Computed values

ordered LaSe1.75S0.25 (P1) by MACE-MPA-0 (machine-learned potential) -> energy of mixing from LaSe2 and LaS2 in the P21/c structure -1.305 meV/atom